Computed values

| formula | symmetry | case | theory | remark | result |
|---|---|---|---|---|---|
| FePt3Ni2 | P-1 | - | MACE-MPA-0 (machine-learned potential) | - | atomic volume 13.8 Å³ per atom |
| BiSe2 | C2/m | - | rMS-RPBEl | - | computed band gap 0.89 eV |
| ZrNb2C3 | Immm | Va(C)^0 (site 1 of 2), 30-atom cell | DFT-HSE06 | - | electronic density of states near the Fermi level (within about 0.4 eV) 0.254 states/eV per atom |
| A15 Mo3Ge | Pm-3n | - | PBEsol+DMFT | - | largest screened d-shell local moment in the paramagnetic phase 0.078 Bohr magnetons; maximum short-time (τ = 0) d-shell moment 1.749 Bohr magnetons; quasiparticle mass enhancement 1.102 |
| ZrPt6Sn | P4/mmm | Hf(Zr), 1 in 4 | AM05 | - | electronic density of states near the Fermi level (within about 0.4 eV) 0.319 states/eV per atom |
| Zr3Ag | Pm-3n | Cu substituting for Ag, 1 in 8 | DFT (LDA) | doubtful: it includes the strain energy of another functional's geometry | substitution energy E_sub 0.26 eV |
| Hf2Pt2S3Se5 | - | As(S) (site 1 of 3) in a sheet, 1 in 9 | r2SCAN+D3(BJ)-ATM | - | E_vac − E_CBM 5.16 eV |
| YAgSnTe3 (010) surface | P21/m | 8.5 Å film | DFT (LDA) | - | E_vac − E_CBM 4.59 eV |